## OH adsorbed on hydroxylated monoclinic ZrO2(-111), with 4.5 bridging OH per nm², coverage 0.75 per nm², intact
r2SCAN+rVV10 results
shortest bond from adsorbate O to surface Zr: 2.35 Å
largest change in O-H bond length on adsorption: -0.003 Å